Simulation summary

Crystal & Space group & Case & Functional & Average DOS within approximately ±0.4 eV of the Fermi level [states/eV per atom] & Energy difference ΔE with respect to the unstrained lattice [meV atom⁻¹] & Stress along the uniaxial loading direction (positive for tension) [GPa] \\
\hline
Y2Cu4As5 & I4/mmm & uniaxially strained by -0.8% along [110] & GGA-PBEsol & 0.303 & 0.468 & -1.049 \\